First-principles data

NbC₆ (space group R3̄m) was studied in r2SCAN (remark: the magnetic order is undecided), where its magnetic moment per atom equals 0.17 μB per atom.
MnBa₂F₇ (space group C2/m) was studied in r2SCAN+U, where its magnetic moment per atom equals 0.00 μB per atom.
WAs (space group Pnma) was studied in r2SCAN+rVV10, where its magnetic moment per atom equals 0.00 μB per atom.
Mn₄CdO₅ (space group I4̄) was studied in r2SCAN+U, where its magnetic moment per atom equals 0.00 μB per atom.
Within r2SCAN, BiOsO4 (space group Cmcm) is found to have a magnetic moment per atom of 0.00 μB per atom.
IrSrO₄ (space group P1̄) was studied in r2SCAN, where its magnetic moment per atom equals 0.00 μB per atom.
Within r2SCAN+rVV10, TiAlNS₂ (space group P3̄m1) is found to have a magnetic moment per atom of 0.00 μB per atom.
Within r2SCAN, RhScB (space group Cmcm) is found to have a magnetic moment per atom of 0.00 μB per atom.